Calculated properties

r²SCAN on HSE06 geometries run on diamond cubic Si (Fd-3m), Sb on Si's site next to Zn on Si's site, charge 0, spin 1/2, about Cs symmetry, nucleus: Si with 4 Si at 2.35 to 2.36 Å, 3.79 Å from the atom with the most spin, mean of 2 alike, the higher in isotropic coupling's size of 2 such (remark: probably depends on the cell's size; the isotropic part lacks core polarization) finished: ²⁹Si isotropic hf coupling (Axx + Ayy + Azz)/3 = -7.75 MHz, anisotropic HF interaction constant b for ²⁹Si (defined by A∥ = a + 2b) = -2.72 MHz
r²SCAN on HSE06 geometries run on 4H-silicon carbide, V_Si-V_C pair, 4H polytype, charge -1, spin 1/2, on the quasi-cubic site of C and the quasi-cubic site of Si, about Cs symmetry, nucleus: Si with 4 C at 1.81 to 1.91 Å, 3.67 Å from the atom with the most spin, mean of 2 alike (remark: the isotropic part lacks core polarization) finished: ²⁹Si isotropic hf coupling (Axx + Ayy + Azz)/3 = 6.02 MHz, anisotropic HF interaction constant b for ²⁹Si (defined by A∥ = a + 2b) = -0.21 MHz
r²SCAN on HSE06 geometries run on alpha-quartz SiO2 (P3221), Al on Si's site next to Al on Si's site, charge -1, spin 1/2, about C1 symmetry, nucleus: Si with 4 O at 1.58 to 1.62 Å, 3.92 Å from the atom with the most spin (remark: the isotropic part lacks core polarization) finished: ²⁹Si isotropic hf coupling (Axx + Ayy + Azz)/3 = 2.59 MHz, anisotropic HF interaction constant b for ²⁹Si (defined by A∥ = a + 2b) = -0.46 MHz
PBEsol on HSE06 geometries run on β-silicon nitride, O_N-B_Si pair, charge -1, spin 1/2, on the N site with 3 Si at a mean 1.74 Å, about C1 symmetry, nucleus: Si with 4 N at 1.70 to 1.76 Å, 3.1 Å from the atom with the most spin (remark: this charge is never the stable one; the isotropic part lacks core polarization) finished: ²⁹Si isotropic hf coupling (Axx + Ayy + Azz)/3 = -139 MHz, anisotropic HF interaction constant b for ²⁹Si (defined by A∥ = a + 2b) = -5.06 MHz